Computed values

compound, space group, case, theory, mean atomic volume [Å^3/atom]
monoclinic LuWO4, No. 13, at 20 GPa, DFT (r2SCAN), 11
trigonal Ir2Ni, No. 164, -1% uniaxial strain along [11-20], r2SCAN+rVV10, 13